When trigonal KSrBiBr6 (P312) is calculated with r2SCAN meta-GGA, the frequency of the lowest Γ-point optical mode (negative values denote imaginary frequencies) is 16.37 cm-1, the mean electronic dielectric constant ε∞ is 3.124, the n_avg (long-wavelength limit, mean over directions) is 1.768 and the birefringence (ne − no) is -0.079. We ran HSE06 hybrid DFT on MgCd3Te4 (P3m1) (+2% uniaxial strain along [1-100], other dimensions held) and found that its frequency of the lowest Γ-point optical mode (negative values denote imaginary frequencies) is 25.66 cm-1. We ran GGA-PBEsol on scheelite-type calcium molybdenum oxide ((001) in-plane biaxial strain of +1%) and found that its frequency of the lowest Γ-point optical mode (negative values denote imaginary frequencies) is 109.3 cm-1, its mean electronic dielectric constant ε∞ is 4.045, its n_avg (long-wavelength limit, mean over directions) is 2.011 and its birefringence (ne − no) is 0.008. In experiments on unstrained CaMoO4 (powellite, I41/a), the size of the birefringence is 0.011 (at 589 nm). In experiments on unstrained CaMoO4 (powellite, tetragonal, I41/a), the refractive index is 1.974 (at 589 nm). When trigonal In4NAs2P (P3m1) is calculated with r2SCAN meta-GGA, the frequency of the lowest Γ-point optical mode (negative values denote imaginary frequencies) is 34.78 cm-1. When Na2LiSbS4 (P-42m) is calculated with r2SCAN meta-GGA, the frequency of the lowest Γ-point optical mode (negative values denote imaginary frequencies) is 51.62 cm-1, the mean electronic dielectric constant ε∞ is 2.453, the n_avg (long-wavelength limit, mean over directions) is 1.566 and the birefringence (ne − no) is 0.063. When trigonal MgHg2ZnTe4 (P3m1) ([11-20], [0001] shear strain component = +2.25%) is calculated with r2SCAN meta-GGA, the frequency of the lowest Γ-point optical mode (negative values denote imaginary frequencies) is 17.78 cm-1. When monoclinic Ac2Lu2Te5S (Cm) ((010) in-plane biaxial strain of -1.6%) is calculated with PET-MAD-S 1.6 (machine-learned potential), the frequency of the lowest Γ-point optical mode (negative values denote imaginary frequencies) is 39.57 cm-1. We ran HSE06 hybrid DFT on monoclinic Ca5Te3SSe (Cm) (cell parameters taken from Sr5Te3SSe) and found that its frequency of the lowest Γ-point optical mode (negative values denote imaginary frequencies) is 49.06 cm-1. When tetragonal In2GaNSb2 (P-4m2) is calculated with GGA-PBEsol, the frequency of the lowest Γ-point optical mode (negative values denote imaginary frequencies) is 23.45 cm-1. When rhombohedral Ga2AlBP4 (R3m) is calculated with GGA-PBEsol, the frequency of the lowest Γ-point optical mode (negative values denote imaginary frequencies) is 68.12 cm-1, the lattice thermal conductivity at 300 K, averaged over x, y and z is 19.12 W m-1 K-1, the κ_lat ⊥ c at 300 K is 21.11 W m-1 K-1 and the average κL at 300 K (isotopically pure) is 19.59 W m-1 K-1. When monoclinic tin(IV) hydride (C2/c) (P = 2 GPa) is calculated with rVV10, the frequency of the lowest Γ-point optical mode (negative values denote imaginary frequencies) is 40.93 cm-1. When rhombohedral elemental fluorine (R-3m) is calculated with PET-MAD-S 1.6+D3(BJ) (machine-learned potential), the frequency of the lowest Γ-point optical mode (negative values denote imaginary frequencies) is 66.86 cm-1. When L12 zirconium trialuminide (Pm-3m) (P = 6 GPa) is calculated with DFT-LDA, the frequency of the lowest Γ-point optical mode (negative values denote imaginary frequencies) is 233.7 cm-1. When Ni2AuSn2 (P3m1) (at 12 GPa) is calculated with r2SCAN meta-GGA, the frequency of the lowest Γ-point optical mode (negative values denote imaginary frequencies) is 85.27 cm-1. We ran GGA-PBEsol on tetragonal TiZn2Si (P4/mmm) (ε_biax = +2% in the (001) plane, all other strains zero) and found that its frequency of the lowest Γ-point optical mode (negative values denote imaginary frequencies) is 151.3 cm-1. When monoclinic CsAlSe3 (Cc) ((001) in-plane biaxial strain of +0.8%) is calculated with PET-OMAD-S (machine-learned potential), the frequency of the lowest Γ-point optical mode (negative values denote imaginary frequencies) is 29.81 cm-1.